## monoclinic PrPtNiGa2 in P21/c
PBE results
remark: 4f levels left out
computed E_g sampled on the k-grid (possibly larger than the full-zone gap, set to 0 when less than 0.1 eV): 0.00 eV